amorphous Lu2O3 on GaN by dielectric-dependent PBE0 (remark: a learned potential made the glass) → calculated forbidden gap width of the dielectric 5.494 eV
half-Heusler VFeSb (100) grown on loellingite FeAs₂ (101) by r2SCAN+rVV10 → work of separation per unit area 2.93 J/m^2, closest atomic contact across the interface 2.30 Å, dipole-induced potential shift at the interface -0.82 eV
MAX-phase Ti₂GaN (0001) grown on cubic LaPt₂ (110) by r2SCAN+rVV10 → work of separation per unit area 3.89 J/m^2, closest atomic contact across the interface 2.40 Å, contact potential difference 1.49 eV
RhSn₂ contact on InAlP₂ (110) by r2SCAN with HSE06 band edges (remark: this method failed its lab check) → n-type Schottky barrier 1.12 eV, p-type Schottky barrier 1.11 eV
P-4m2 InGaP2(112) [zincblende (110)] on I-42d CuInSe2(110), fit 2 by r2SCAN+rVV10 (remark: not checked against measurements) → E_v(film) - E_v(substrate) -0.49 eV, E_c(film) - E_c(substrate) 0.87 eV
P21/c HfO2(10-1) on Im-3m Fe(110) by r2SCAN+rVV10 (remark: this method missed its lab check) → out-of-plane electronic dielectric constant of the film 4.43
In₀.₅Al₀.₅As/In₀.₅Ga₀.₅As(001) heterojunction with an interfacial Cl interstitial, 1.44×10¹⁴ cm⁻² by hybrid DFT (HSE06) → E(interstitial in In₀.₅Ga₀.₅As bulk) − E(main interface site) 0.20 eV, relative energy of the interface interstitial (main interface site as zero) 0.00 eV, E(interstitial in In₀.₅Al₀.₅As bulk) − E(main interface site) 0.05 eV
tetragonal ZnSnP₂ (110) grown on cubic CdF₂ (110) by r2SCAN+rVV10 → work of separation per unit area 1.31 J/m^2, closest atomic contact across the interface 2.06 Å, dipole-induced potential shift at the interface 0.92 eV